Simulation summary

Zr2MoB6 (P6/mmm) by HSE06 (remark: doubtful: it includes the strain energy of another functional's geometry) -> heat of formation -0.82 eV per atom
AlBaSiF (P4/nmm) by PET-MAD-S 1.6 (machine-learned potential) -> heat of formation -1.83 eV per atom
AlBF4 (I-42m) by PBEsol -> heat of formation -2.33 eV per atom
SnCa3S4 (P4/mmm) by r2SCAN -> heat of formation -1.95 eV per atom
cubic antiperovskite Sr3GeO (Pm-3m) by rev-vdW-DF2 -> heat of formation -1.55 eV per atom
W3Nb (Immm) by HSE06 (remark: doubtful: it includes the strain energy of another functional's geometry) -> heat of formation -0.06 eV per atom
Bi2Ga2Cs2O (C2/m) by SCAN+rVV10 -> heat of formation -0.77 eV per atom
Ca8N2Bi2TeSe (Amm2) by PBEsol -> heat of formation -1.26 eV per atom
ordered HgS0.25Se0.25Te0.5 (I-42m) by PET-OMat-S+D3(BJ) (machine-learned potential) -> heat of formation -0.12 eV per atom
ordered Hf0.5Ti1.5Zn (P-3m1) by MACE-MPA-0 (machine-learned potential) -> heat of formation -0.12 eV per atom
InLuRb2I6 (Fm-3m) by r²SCAN+D4 -> heat of formation -1.57 eV per atom
BiSnIn (F-43m) by OFR2 -> heat of formation 0.16 eV per atom
Pt3CaB (P-6m2) by MACE-MPA-0 (machine-learned potential) -> heat of formation -0.70 eV per atom
CdMgZnS3 (Cc) by r2SCAN -> heat of formation -1.15 eV per atom
SrPd4Ag (F-43m) by WC (remark: doubtful: it includes the strain energy of another functional's geometry) -> heat of formation -0.30 eV per atom
TaNbMo2 (Fm-3m) by rMS-RPBEl -> heat of formation -0.16 eV per atom